Simulation summary

Si(111) with a full layer of H, one on each top Si atom, etch step H2O2(g) → H2O (near the surface, with no covalent bond to it) + O (on its neighbour Si and the site's own Si), with the surface's Si-Si (the named bond) parted (the first reaction of H2O2 near the Si-Si back bond of (*Si)2Si(OH)2; once the site has reacted with 1 H2O), surface unit cell of 1.15 nm²; RPBE//r²SCAN+rVV10 (remark: not checked against measurements); E_ads of the reactant prior to reaction (more negative = stronger binding): -0.19 eV; E(product) − E(separated reactants): -4.56 eV
α-quartz SiO₂(0001) with 9.7 geminal OH groups per nm², etch step (*O)2SiF2 + HCOOH(g) → (*O)SiF2(OCHO) + *OH (HCOOH breaking the Si-O back bond), surface unit cell of 1.44 nm²; RPBE//r²SCAN+rVV10 (remark: not checked against measurements); E_ads of the reactant prior to reaction (more negative = stronger binding): -0.21 eV; E(product) − E(separated reactants): 1.41 eV; ΔE (separated reactants → product, best site): 0.88 eV